{"formula": "ordered GeSe0.2S0.8", "sg": "C2/m, #12", "xc": "r2SCAN with spin–orbit coupling", "remark": "The undoped crystal's own electrons and holes change the coefficient by 10 μV/K or more up to 10¹⁸ per cm³ at 300 K, up to 10¹⁹ at 600 K and up to 10¹⁹ at 900 K, and the second set's often at heavier doping and lower temperature too. Those values hang on the gap, and on giving electrons and holes the same relaxation time. r2SCAN usually makes a gap too narrow. HSE06 gives these bands a gap of 0.14 eV", "relaxation-time-normalized electrical conductivity of the undoped crystal at 300 K [×10¹⁸ per Ω m s]": 1.1, "relaxation-time-normalized electrical conductivity of the undoped crystal at 600 K [×10¹⁸ per Ω m s]": 3.7, "relaxation-time-normalized electrical conductivity of the undoped crystal at 900 K [×10¹⁸ per Ω m s]": 7.7}
{"formula": "2H-copper aluminum dioxide", "sg": "P63/mmc, #194", "case": "temperature: 600 K", "xc": "r2SCAN meta-GGA", "lattice thermal conductivity along the a axis [W/m-K]": 24, "κ_lat (b axis) [W/m-K]": 24, "LTC along the c-axis [W/m-K]": 30}
{"formula": "wurtzite cadmium(II) selenide", "sg": "P63mc, #186", "xc": "r2SCAN meta-GGA", "ordinary refractive index": 2.517, "n (E ∥ c)": 2.536, "lab value": "refractive index 2.452 (hexagonal, single crystal, at 3390 nm, in the basal plane), refractive index 2.4873 (hexagonal, single crystal, at 2000 nm, along c, 298 K)"}
{"formula": "CuGeAsS", "sg": "R3m, #160", "case": "mobile holes (h⁺)", "xc": "HSE06 with spin–orbit coupling", "(PF/τ)_max (300 K) [×10¹⁰ W/(m K² s)]": 8.1, "(PF/τ)_max (600 K) [×10¹⁰ W/(m K² s)]": 23, "(PF/τ)_max (900 K) [×10¹⁰ W/(m K² s)]": 39}
{"formula": "In2SeS2", "sg": "P-3m1, #164", "case": "mobile holes (h⁺)", "xc": "HSE06 with spin–orbit coupling", "300 K Seebeck coefficient when doped to 1e+18 carriers per cubic centimeter [μV/K]": 693, "300 K Seebeck coefficient when doped to 1e+19 carriers per cubic centimeter [μV/K]": 495, "300 K Seebeck coefficient when doped to 1e+20 carriers per cubic centimeter [μV/K]": 299, "300 K Seebeck coefficient when doped to 1e+21 carriers per cubic centimeter [μV/K]": 124}
{"formula": "HgCd2S3", "sg": "Cmc21", "xc": "r2SCAN and r2SCAN+rVV10", "n (E ∥ a)": 2.506, "refractive index for light polarized along the b axis": 2.511, "n (E ∥ c)": 2.528}
{"formula": "La6MgGe2S14", "sg": "P3, #143", "case": "temperature: 300 K", "xc": "r2SCAN meta-GGA", "size of cubic forces relative to harmonic forces in per cent for classical thermal motion": 17, "4ph percentage of the scattering rate of heat-carrying modes": 3, "coherences' conductivity κC as a percentage of total lattice thermal conductivity": 10}
{"formula": "Sr4PBr5", "sg": "C2/m", "xc": "r2SCAN+rVV10", "lattice vibrational free energy at 50 K [meV/atom]": 20, "lattice vibrational free energy at 100 K [meV/atom]": 12, "lattice vibrational free energy at 200 K [meV/atom]": -16, "lattice vibrational free energy at 298 K [meV/atom]": -56, "lattice vibrational free energy at 600 K [meV/atom]": -224, "lattice vibrational free energy at 1000 K [meV/atom]": -506}
{"formula": "Pr3Zn11", "sg": "Immm, #71", "xc": "r2SCAN meta-GGA", "superconducting Tc at mu* = 0.10 in the absence of 4f moments [K]": 2.0, "superconducting Tc at mu* = 0.16 in the absence of 4f moments [K]": 0.81}
{"formula": "K3AuGe4", "sg": "Pmmn", "case": "holes", "xc": "r2SCAN with spin–orbit coupling", "remark": "The undoped crystal's own electrons and holes change the coefficient by 10 μV/K or more up to 10¹⁸ per cm³ at 900 K, and the second set's often at heavier doping and lower temperature too. Those values hang on the gap, and on giving electrons and holes the same relaxation time. r2SCAN usually makes a gap too narrow. HSE06 gives these bands a gap of 1.13 eV", "(PF/τ)_max (300 K) [×10¹⁰ W/(m K² s)]": 18, "(PF/τ)_max (600 K) [×10¹⁰ W/(m K² s)]": 52, "(PF/τ)_max (900 K) [×10¹⁰ W/(m K² s)]": 92}
{"formula": "CuFeP2O7", "sg": "P1, #1", "xc": "HSE06 hybrid DFT", "ε∞": 4.07, "n": 2.02, "birefringence magnitude": 0.580, "reflectance in the transparent region below the gap": 0.114, "electronic polarisability [Å³ per formula unit]": 14.6}
{"formula": "Ba2CaTe3", "sg": "P-3m1", "case": "at 300 K", "xc": "r2SCAN+rVV10", "phonon frequency below which 50% of the heat is carried [1/cm]": 48, "phonon frequency below which 90% of the heat is carried [1/cm]": 88}